Calculated properties

optB88-vdW predicts that the (110) surface of Mg2Sc2Pd [I4/mmm] (6.9 Å film) has an E_vac − E_F of 2.88 eV.
HSE06 predicts that B2 RuV(110) surface (4.2 Å film) has an E_vac − E_F of 4.81 eV.